bare C54-TiSi₂(001) slab, tricarbonyl(trimethylenemethane)ruthenium adsorbed on a full inhibitor layer of acetylacetone (enol) (bound by Hacac → C5H7O2* + H*; 2.6 per nm²), less one molecule per cell,, cell footprint 1.57 nm²
functional: transition-state theory on r2SCAN+rVV10
remark: not checked against measurements; the slab has a lower form; with estimated vibrations
Arrhenius parameter E_a of molecular desorption at 250 °C: 1.59 eV
log10 of the pre-exponential factor for molecular desorption in s⁻¹ at 250 °C: 19.2
log10 of the molecular desorption rate constant in s⁻¹ at 150 °C: 0.2
log10 of the molecular desorption rate constant in s⁻¹ at 250 °C: 3.9
log10 of the molecular desorption rate constant in s⁻¹ at 350 °C: 6.3

4H-silicon carbide, nickel interstitial, 4H polytype, charge +2, spin 1, about C3v symmetry, nucleus: Si with 4 C at 1.85 to 1.94 Å and 1 Ni at 2.56 Å, 2.56 Å from the atom with the most spin, mean of 3 alike
functional: PBEsol on HSE06 geometries
remark: the isotropic part lacks core polarization
²⁹Si Fermi contact term: -3.71 MHz
axial spin-dipolar term b of the ²⁹Si A-tensor (A∥ = a_iso + 2b): -0.82 MHz

monoclinic ZrO2 (P21/c), Ag on Zr's site
functional: DFT-HSE06
maximum stable charge state: 1 e
lowest stable net charge: -3 e

the gas-phase dissociative electron attachment e⁻ + TiF3(NH2) → TiF2(NH2)⁻ + F
functional: CCSD(T)//ωB97X-D3(BJ)
remark: not checked against measurements; a ground state's spin is unsure
minimum energy thermochemically required for the reaction at 0 K: 5.36 eV